| Compound | Symmetry | System | Functional | net magnetic moment of the vacancy supercell relative to the pristine supercell [μ_B] |
|---|---|---|---|---|
| HgZnTe2 | P-4m2 | neutral Zn vacancy | r2SCAN+rVV10 | 0.00 |
| LaPd2Ga | Pnma, no. 62 | neutral Ga-site vacancy (V_Ga) | DFT-r2SCAN | 0.00 |